orthorhombic Ti2NbVN4 (#47), H replacing N (next to 2 Nb and 4 Ti), with 6.25% hydrogen / GGA-PBEsol / density of electronic states g(E) within roughly 0.4 eV on either side of the Fermi level 0.545 states/eV per atom
rhombohedral Nb2CN (#166), neutral Nb vacancy defect, cell size N_atoms = 28 / DFT-LDA / density of electronic states g(E) within roughly 0.4 eV on either side of the Fermi level 0.336 states/eV per atom
α-molybdenum diboride / LAK / density of electronic states g(E) within roughly 0.4 eV on either side of the Fermi level 0.494 states/eV per atom
monoclinic ordered SnS0.5Te1.25Se0.25 (#6) / PBEsol+D3(BJ) / density of electronic states g(E) within roughly 0.4 eV on either side of the Fermi level 0.481 states/eV per atom
NbSnS4 (P3m1), neutral Sn interstitial, 24-atom cell / PBE+D3(BJ) / density of electronic states g(E) within roughly 0.4 eV on either side of the Fermi level 0.337 states/eV per atom
trigonal TiSnS2Te2 (#156), neutral interstitial S, cell size N_atoms = 24 / PBE+D3(BJ) (remark: doubtful) / density of electronic states g(E) within roughly 0.4 eV on either side of the Fermi level 0.515 states/eV per atom
rhombohedral CoNiSi4 (#166) / GGA-PBE / density of electronic states g(E) within roughly 0.4 eV on either side of the Fermi level 0.179 states/eV per atom
tetragonal Fe2B (diiron boride) (#140), neutral Fe vacancy defect, cell size N_atoms = 24 / r2SCAN meta-GGA / density of electronic states g(E) within roughly 0.4 eV on either side of the Fermi level 0.471 states/eV per atom / spin polarization near the Fermi level -32.01 % / M_tot per cell 33.45 μB / largest local spin magnetic moment μ_spin 2.555 μB
cubic CoPd3 (#221), neutral Pd on the Co site, cell size N_atoms = 32 / GGA-PBEsol / density of electronic states g(E) within roughly 0.4 eV on either side of the Fermi level 1.433 states/eV per atom / spin polarization near the Fermi level -56.23 % / largest local spin magnetic moment μ_spin 2.149 μB
V6CoNi (Pm-3) / revPBE / density of electronic states g(E) within roughly 0.4 eV on either side of the Fermi level 1.147 states/eV per atom
hexagonal WN (tungsten mononitride) (#194), (10-10) surface plane, 9.8 Å thick film / GGA-PBE / density of electronic states g(E) within roughly 0.4 eV on either side of the Fermi level 0.467 states/eV per atom
hexagonal TaSiC2 (#186), neutral Si on the Ta site, cell size N_atoms = 32 / GGA-PBE / density of electronic states g(E) within roughly 0.4 eV on either side of the Fermi level 0.325 states/eV per atom